First-principles data

When cyclo[CH(SiI3)CHCHCHCH] adsorbed on Si-terminated HfSi(210) (axes b < c < a) is calculated with RPBE//rev-vdW-DF2 (remark: the same calculation in rev-vdW-DF2 missed its lab check), the adsorption energy (negative if bound) is -0.62 eV and the formation energy (against HI(g), SiH4(g), CH4(g) and H2(g)) is 4.25 eV.
When cleavage along a (111) plane decorated with H interstitials in C (No. 227) (H coverage 9.12 atoms nm⁻² or 1 per 2 primitive 1×1 cells, no net cell charge, cleavage through a 1.54 Å interlayer gap) is calculated with r2SCAN (remark: the guests' form in the crystal is probably only metastable), the rigid separation energy (at a rigid opening of 2.2 Å) is 4.037 J/m² and the rigid separation energy (rigidly separated, far apart) is 4.143 J/m².
When polar orthorhombic (Pca21) HfO2 with N on 3.12% of the anion sites and compensating vacancies on 1.56% of the O sites ((001) film at 0% biaxial strain, Hf32O61N2 cell, single domain, axis 1 the long one and 3 along the polarization as counted from fluorite) is calculated with r²SCAN+rVV10 (remark: not checked against measurements), the piezoelectric constant e33 is -1.09 C/m², the piezoelectric constant e31 is -1.33 C/m², the piezoelectric constant e32 is -1.28 C/m², the piezoelectric constant e15 is -0.17 C/m² and the piezoelectric constant e24 is 0.62 C/m².
When an O atom (bonded to 2 In and 1 Ga; 2.93 Å from the defect) at interstitial H (charge -1; as H on metal; nearest metals Zn at 1.6 Å, Ga at 1.8 Å, In at 3.1 Å, In at 3.3 Å and In at 3.3 Å) in amorphous oxide with a metal composition of In:Ga:Zn = 3:1:1 is calculated with r2SCAN (remark: such values missed their lab check; a learned potential made the glass; usually not the lowest form at this charge), the quadrupole coupling C_Q of ¹⁷O is 5.56 MHz and the field-gradient asymmetry η is 0.22.
We ran HSE06 on an As-on-Zn substitution in inverse spinel SnZn₂O₄ (No. 91) (lattice site of multiplicity 4 and Wyckoff letter a, bonded to 6 O, bond lengths averaging 2.13 Å) (remark: this charge state isn't settled) and found that its distance from the As atom to its nearest neighbour, O (charge +3) is 1.83 Å, its displacement of the As atom from the lattice site (charge +3) is 0.09 Å, its distance from the As atom to its nearest neighbour, O (charge +1) is 1.86 Å and its displacement of the As atom from the lattice site (charge +1) is 0.09 Å.
We ran PBEsol on rescaled r²SCAN geometries on a free-standing 0.98 nm diameter [100] nanowire of PtSi (Pnma) (28 atoms per repeat, as Pt14Si14) (remark: this method missed its lab check on elements' work functions; partly reconstructed from the ideal cut) and found that its work function is 4.83 eV.
When a Ga atom (bonded to 4 O; 3.94 Å from the defect) at an O vacancy holding one H (charge -1; as H on metal; the missing O was bonded to 4 Ga; nearest metals Ga at 1.4 Å, Ga at 1.8 Å, Ga at 2.3 Å, Ga at 2.5 Å and Ga at 3.3 Å) in amorphous In-Ga oxide (In:Ga = 1:5) is calculated with HSE06 on r²SCAN geometries (remark: such values missed their lab check; a learned potential made the glass; it may ionize in a larger cell; metals trap two of the electrons, and in HSE06 such forms are almost never as stable as charge +1; the sign means little, as η is near 1), the quadrupole coupling C_Q of ⁷¹Ga is -17.9 MHz.
When the aqueous reduction reaction [AsO₃(C₆H₅O₂)]²⁻ + 2 H⁺ + 2 e⁻ ⟶ [AsO(C₆H₄O₂)(OH)]²⁻ + H₂O (ligand, in any protonation state: catecholate) is calculated with ωB97M-V/SMD//B3LYP-D4 with 12 explicit outer waters (remark: the method's mean absolute error on like measurements is 0.19 V), the standard reduction potential vs SHE is 0.34 V.
We ran HSE06 on a Co-on-B substitution in Al₇BN₈ (No. 8) (alloy with ordered site occupancies) (remark: a charge may not be stable; the carriers may be the host's own; this method missed its lab check) and found that its lowest stable charge is -2 e.
We ran r2SCAN on the P63mc phase of InN incorporating 2.0×10²¹ S atoms per cm³ in place of 6.25% of its N atoms (periodic neutral impurities, r2SCAN lattice of the undoped host, spin-orbit coupling neglected) (remark: the same calculation in HSE06 missed its lab check) and found that its rise of the absorption edge (undoped host with as many electrons in rigid bands) is 2.332 eV, its optical effective mass (undoped host with as many electrons in rigid bands) is 0.576 m_e and its unscreened plasma energy (undoped host with as many electrons in rigid bands) is 2.19 eV.
We ran r²SCAN with semicore states on an O atom (bonded to 3 In at 2.05 to 2.07 Å) in amorphous oxide with a metal composition of In:Ga:Zn = 1:1:2 (non-defective cell, melt-quench realization 7) (remark: such values missed their lab check; a learned potential made the glass) and found that its quadrupole coupling C_Q of ¹⁷O is 4.91 MHz.
We ran G0W0@ωB97X-D3(BJ)//ωB97X-D3(BJ) on gaseous MgCl(NEtMe) (name: chloro(ethylmethylamido)magnesium) (remark: not checked against measurements) and found that its binding energy of occupied level 14 (counted from the highest, with levels of like energy grouped) is 23.8 eV, its binding energy of occupied level 15 (counted from the highest, with levels of like energy grouped) is 24.4 eV and its binding energy of occupied level 16 (counted from the highest, with levels of like energy grouped) is 27.1 eV.
When a freestanding [110]-oriented nanowire, 0.79 nm in diameter, of OsSi (No. 221) (16-atom Os₈Si₈ repeat unit) is calculated with RPBE on rescaled r²SCAN geometries (remark: this method missed its lab check on elements' work functions), the work function is 4.52 eV.
We ran rev-vdW-DF2 on the band of the Si-O stretch of O bonded to Hf and Si (mixed with the bend of OH bonded to Hf and Si; one mode per cell) at the reacting site after the step O-HfCl2(OH)* + H2O → O-HfCl(OH)2* + HCl (earlier: HfCl4 binds at O-H and loses Cl as HCl, then H2O replaces the grafted group's Cl with OH, releasing HCl) on hydroxylated α-cristobalite SiO₂(101) (single silanols, 4.9 OH/nm²) (1.6 nm² supercell) (remark: not checked against measurements; the product may have lower forms) and found that its infrared intensity (per cell, field normal to the surface) is 92 km/mol.
We ran harmonic transition-state theory on RPBE//rev-vdW-DF2 on the reaction CH2CH(CH2)O* + O* → CH2CH(CH)O* + OH* on Pt(111) and found that its log10 of the forward rate constant in s⁻¹ (200 °C, per site at unit coverages) is -0.3, its log10 of the forward rate constant in s⁻¹ (300 °C, per site at unit coverages) is 2.0, its log10 of the forward rate constant in s⁻¹ (400 °C, per site at unit coverages) is 3.7 and its log10 of the backward rate constant in s⁻¹ (300 °C, per site at unit coverages) is 6.7.
When interstitial H in amorphous In-W-Zn oxide (In:W:Zn = 3:1:2) (155-atom sample no. 1, Fermi level at the conduction band minimum, against ½H2) is calculated with r2SCAN (remark: a learned potential made the glass; the activation energy is too high, to judge by measurements on In-Ga-Zn oxides), the lowest formation energy plus long-range migration barrier (charge +1) is 0.43 eV.
When a Ga atom (neighbours O at 1.82, 1.84 and 1.95 Å; H at 1.55 Å; nearest metal Ga at 3.12 Å; 1.55 Å from the defect) at an O vacancy holding one H (charge +1; as H on metal; the missing O was bonded to 3 Ga; nearest metals Ga at 1.8 Å, Ga at 2.1 Å, Ga at 2.9 Å, Ga at 3.1 Å and Ga at 3.7 Å) in non-crystalline Ga-Zn oxide of metal composition Ga:Zn = 5:1 is calculated with LAK on r²SCAN geometries (remark: such values missed their lab check; a learned potential made the glass; includes a lasting rearrangement of the glass), the quadrupole coupling C_Q of ⁷¹Ga is -31.4 MHz and the field-gradient asymmetry η is 0.80.
When the reaction Hf(NH3)I* → Hf(NH3)* + I* on Hf/N-terminated HfN(100) is calculated with RPBE//rev-vdW-DF2 (remark: the top lies below the separated reactants or products), the activation barrier from the adsorbed reactant is 0.35 eV.
We ran binary-encounter-Bethe (BEB) theory on Hartree-Fock orbitals with an ωB97M-V threshold on gaseous SnCl4(py) (name: tetrachloro(pyridine)tin) (remark: this method missed its lab check) and found that its peak total electron-impact ionization cross section is 26.7 Å².
When a surface O atom (bonded to 5 Mg, and to Al of the adsorbate; 0.3 Å above the adsorbate-free surface's top heavy atom) beside intact adsorbed AlMe2(OiPr) on clean MgO(100) surface (coverage = 0.71/nm2) is calculated with r²SCAN ΔSCF on r²SCAN+rVV10 geometries (remark: its lab check passed, but had no case like this), the core-level O 1s binding energy (from the vacuum level of the adsorbate-free surface, calibrated to one measured line) is 534.85 eV, the core-level O 1s binding-energy shift (relative to the substrate's own line) is 0.98 eV, the initial-state part of the O 1s shift (relative to the substrate's own line) is 1.07 eV and the final-state (screening) part of the O 1s shift (relative to the substrate's own line) is -0.09 eV.
When the cleavage of the Si–Si bond in the Si cluster model SiF₃-SiH(SiH₃)₂ by aqueous HF₂⁻ (3 extra explicit H2O, [etchant] = 1 M, associative pathway) is calculated with ωB97M-V/SMD//B3LYP-D4 (remark: this method missed its lab check), the Gibbs energy barrier at 25 °C (largest rise from the reactants or any minimum reached first) is 44.5 kJ/mol, the log10 of the Eyring rate per bond in s⁻¹ (25 °C, 1 mol/L of etchant) is 5.0 and the log10 of the second-order Eyring rate constant per bond in L mol⁻¹ s⁻¹ (25 °C, dilute limit) is 9.2.
We ran rev-vdW-DF2 on the band of the rock of CH3 bonded to Si (mixed with the bend of OH bonded to two Al; the highest in wavenumber of 3 such; 2 modes per cell) at the reacting site before the step O-SiMe3* + Al2Me6 → O-Al2Me5* + SiMe4 (earlier: SiMe3(NMe2) binds at O-H and loses NMe2 as HNMe2) on surface-hydroxylated α-Al₂O₃(0001) with bridge-bonded OH at an areal density of 15.3 nm⁻² (1.4 nm² supercell) (remark: such values missed their lab check in r2SCAN+rVV10) and found that its harmonic wavenumber (intensity-weighted mean) is 822 cm-1.
We ran HISS on an Al vacancy in the near-interface region of SiO₂ on polar-face Al₀.₂₅Ga₀.₇₅N (interface 2: N-polar Al₀.₂₅Ga₀.₇₅N(0001̄) against SiO₂, site 3.9 Å into Al₀.₂₅Ga₀.₇₅N with 4 N neighbours) (remark: one site in one model; the defect moves or rebonds away from this site; not converged with the cell's size; the same calculation in HSE06 missed its lab check) and found that its effective correlation energy U (charge +3) is 1.10 eV.
When O interstitial in amorphous In-Ga-Zn-O (In:Ga:Zn = 4:2:3) (site mean) is calculated with HSE06 + transition-state theory with r²SCAN prefactors (remark: a learned potential made the glass; not checked against measurements; it may sooner change its charge at some sites; a lower hop is often missed), the log10 of the lowest-barrier hop's rate per second (charge -2, the spare oxide ion moves on, at 100 °C) is 4.5, the log10 of the lowest-barrier hop's rate per second (charge -2, the spare oxide ion moves on, at 250 °C) is 6.9 and the log10 of the lowest-barrier hop's rate per second (charge -2, the spare oxide ion moves on, at 400 °C) is 8.2.